With optB86b-vdW on r²SCAN geometries, we obtain for Pd diffusing by the vacancy mechanism in Nb₄N₃ (space group I4/mmm, no. 139) (on Nb's site, paired with a vacancy of Nb) (remark: the same calculation in r2SCAN missed its lab check) an extrinsic diffusion activation energy (fixed vacancy concentration) of 3.07 eV.
With RPBE on r²SCAN geometries, we obtain for K diffusing by the vacancy mechanism in VN (vanadium(III) nitride) (space group P6̄m2, no. 187) (on V's site, paired with a vacancy of V) (remark: the same calculation in r2SCAN missed its lab check; a structure wasn't relaxed in its final electronic state) an extrinsic diffusion activation energy (fixed vacancy concentration) of 1.63 eV.
With RPBE on r²SCAN geometries, we obtain for Fe diffusing by the vacancy mechanism in Ru₂Al₃ (space group I4/mmm, no. 139) (on Ru's site, paired with a vacancy of Ru) (remark: the same calculation in r2SCAN missed its lab check; an upper bound) an extrinsic diffusion activation energy (fixed vacancy concentration) of 2.77 eV.
With r²SCAN, we obtain for K diffusing by the vacancy mechanism in Nb₂N (niobium subnitride) (space group P3̄1m, no. 162) (on Nb's site, paired with a vacancy of Nb) (remark: this method missed its lab check) an extrinsic diffusion activation energy (fixed vacancy concentration) of 2.95 eV.
With PBEsol on r²SCAN geometries, we obtain for Re diffusing by the vacancy mechanism in TiSi₂ (titanium disilicide) (space group Cmcm, no. 63) (on Ti's site, paired with a vacancy of Ti, axes a < c < b) (remark: the same calculation in r2SCAN missed its lab check; an upper bound) an extrinsic diffusion activation energy (fixed vacancy concentration) of 4.40 eV.
With PBEsol on r²SCAN geometries, we obtain for Li diffusing by the vacancy mechanism in Ta₂C (ditantalum carbide) (space group P3̄m1, no. 164) (on Ta's site, paired with a vacancy of Ta) (remark: the same calculation in r2SCAN missed its lab check) an extrinsic diffusion activation energy (fixed vacancy concentration) of 2.58 eV.